{"formula": "MoNi2Pt5", "sg": "No. 55", "xc": "r2SCAN", "absolute value of the nuclear quadrupole coupling constant of nickel [MHz]": 6.75, "highest Ni NQR frequency [MHz]": 3.73}
{"formula": "Zr4AsN2S", "sg": "No. 187", "xc": "r2SCAN", "absolute value of the nuclear quadrupole coupling constant of nitrogen [MHz]": 0.031, "highest N NQR frequency [MHz]": 0.023, "S-site Vzz [×10²¹ V/m²]": 2.96, "asymmetry parameter of the electric field gradient at S": 0.00, "absolute value of the nuclear quadrupole coupling constant of sulfur [MHz]": 4.97, "highest S NQR frequency [MHz]": 2.49}
{"formula": "RbSbCl4", "sg": "No. 14", "xc": "r2SCAN+rVV10", "absolute value of the nuclear quadrupole coupling constant of antimony [MHz]": 275, "highest Sb NQR frequency [MHz]": 81.8}
{"formula": "LiMoO2(AsO4)", "sg": "No. 33", "xc": "r2SCAN", "absolute value of the nuclear quadrupole coupling constant of molybdenum [MHz]": 5.96, "highest Mo NQR frequency [MHz]": 1.67, "As-site Vzz [×10²¹ V/m²]": -5.14, "asymmetry parameter of the electric field gradient at As": 0.92, "absolute value of the nuclear quadrupole coupling constant of arsenic [MHz]": 38.7, "highest As NQR frequency [MHz]": 21.9}
{"formula": "matlockite-type strontium fluorobromide", "sg": "No. 129", "xc": "r2SCAN", "absolute value of the nuclear quadrupole coupling constant of bromine [MHz]": 21.4, "highest Br NQR frequency [MHz]": 10.7, "F-site Vzz [×10²¹ V/m²]": -0.24, "asymmetry parameter of the electric field gradient at F": 0.00}
{"formula": "MgNi2RhN", "sg": "No. 123", "xc": "r2SCAN", "absolute value of the nuclear quadrupole coupling constant of nitrogen [MHz]": 0.365, "highest N NQR frequency [MHz]": 0.274}
{"formula": "CaCuP", "sg": "No. 187", "xc": "r2SCAN", "absolute value of the nuclear quadrupole coupling constant of copper [MHz]": 57.4, "highest Cu NQR frequency [MHz]": 28.7, "P-site Vzz [×10²¹ V/m²]": -1.23, "asymmetry parameter of the electric field gradient at P": 0.00}
{"formula": "Ce3MnGaS7", "sg": "P63", "xc": "r2SCAN", "absolute value of the nuclear quadrupole coupling constant of gallium [MHz]": 3.22, "highest Ga NQR frequency [MHz]": 1.61}
{"formula": "CsBiHgTe3", "sg": "Cmcm", "xc": "r2SCAN+rVV10", "absolute value of the nuclear quadrupole coupling constant of bismuth [MHz]": 132, "highest Bi NQR frequency [MHz]": 22.0}
{"formula": "Li2Tl3InI6", "sg": "C2/m", "xc": "r2SCAN+rVV10", "absolute value of the nuclear quadrupole coupling constant of indium [MHz]": 49.3, "highest In NQR frequency [MHz]": 8.05}
{"formula": "C3H6BrLiN2", "sg": "P21/c", "xc": "r2SCAN+rVV10", "absolute value of the nuclear quadrupole coupling constant of bromine [MHz]": 25.5, "highest Br NQR frequency [MHz]": 12.8}
{"formula": "CuZnSe2", "sg": "No. 31", "xc": "r2SCAN", "absolute value of the nuclear quadrupole coupling constant of zinc [MHz]": 0.926, "highest Zn NQR frequency [MHz]": 0.271}
{"formula": "Sr2VMoO6", "sg": "No. 67", "xc": "r2SCAN+U", "absolute value of the nuclear quadrupole coupling constant of vanadium [MHz]": 7.30, "highest V NQR frequency [MHz]": 1.56, "Mo-site Vzz [×10²¹ V/m²]": -9.49, "asymmetry parameter of the electric field gradient at Mo": 0.05, "absolute value of the nuclear quadrupole coupling constant of molybdenum [MHz]": 5.05, "highest Mo NQR frequency [MHz]": 1.51}
{"formula": "ScNiSb", "sg": "P63/mmc", "xc": "r2SCAN", "absolute value of the nuclear quadrupole coupling constant of antimony [MHz]": 66.2, "highest Sb NQR frequency [MHz]": 19.9}
{"formula": "barium hydride iodide (BaHI)", "sg": "No. 129", "xc": "r2SCAN+rVV10", "absolute value of the nuclear quadrupole coupling constant of hydrogen [MHz]": 0.0039, "highest H NQR frequency [MHz]": 0.0029, "I-site Vzz [×10²¹ V/m²]": 0.86, "asymmetry parameter of the electric field gradient at I": 0.00, "absolute value of the nuclear quadrupole coupling constant of iodine [MHz]": 14.3, "highest I NQR frequency [MHz]": 4.29}
{"formula": "RbLu(SO4)2", "sg": "No. 13", "xc": "r2SCAN", "absolute value of the nuclear quadrupole coupling constant of lutetium [MHz]": 599, "highest Lu NQR frequency [MHz]": 118, "S-site Vzz [×10²¹ V/m²]": -2.95, "asymmetry parameter of the electric field gradient at S": 0.95, "absolute value of the nuclear quadrupole coupling constant of sulfur [MHz]": 4.94, "highest S NQR frequency [MHz]": 2.82}
{"formula": "ScPd6As", "sg": "No. 123", "xc": "r2SCAN", "absolute value of the nuclear quadrupole coupling constant of arsenic [MHz]": 11.5, "highest As NQR frequency [MHz]": 5.76}
{"formula": "Y3AgGa3Ge2", "sg": "No. 189", "xc": "r2SCAN", "absolute value of the nuclear quadrupole coupling constant of gallium [MHz]": 19.6, "highest Ga NQR frequency [MHz]": 9.89, "Ge-site Vzz [×10²¹ V/m²]": -11.5, "asymmetry parameter of the electric field gradient at Ge": 0.00, "absolute value of the nuclear quadrupole coupling constant of germanium [MHz]": 54.3, "highest Ge NQR frequency [MHz]": 9.05}
{"formula": "BaPt2In", "sg": "No. 166", "xc": "r2SCAN", "absolute value of the nuclear quadrupole coupling constant of indium [MHz]": 418, "highest In NQR frequency [MHz]": 69.7}
{"formula": "LaPt2AlSi", "sg": "No. 129", "xc": "r2SCAN", "absolute value of the nuclear quadrupole coupling constant of aluminum [MHz]": 1.30, "highest Al NQR frequency [MHz]": 0.391, "Si-site Vzz [×10²¹ V/m²]": -0.70, "asymmetry parameter of the electric field gradient at Si": 0.00}
{"formula": "TiPt6Zn", "sg": "P4/mmm", "xc": "r2SCAN", "absolute value of the nuclear quadrupole coupling constant of zinc [MHz]": 2.76, "highest Zn NQR frequency [MHz]": 0.827}
{"formula": "MgTiCo2", "sg": "No. 123", "xc": "r2SCAN", "absolute value of the nuclear quadrupole coupling constant of titanium [MHz]": 17.1, "highest Ti NQR frequency [MHz]": 3.66, "Co-site Vzz [×10²¹ V/m²]": -0.92, "asymmetry parameter of the electric field gradient at Co": 0.00, "absolute value of the nuclear quadrupole coupling constant of cobalt [MHz]": 9.37, "highest Co NQR frequency [MHz]": 2.01}
{"formula": "ordered Cs0.5Li0.5NpTe2", "sg": "No. 63", "xc": "r2SCAN+rVV10", "absolute value of the nuclear quadrupole coupling constant of lithium [MHz]": 0.049, "highest Li NQR frequency [MHz]": 0.025}
{"formula": "BaSrNi3", "sg": "No. 156", "xc": "r2SCAN+rVV10", "absolute value of the nuclear quadrupole coupling constant of strontium [MHz]": 35.9, "highest Sr NQR frequency [MHz]": 5.98}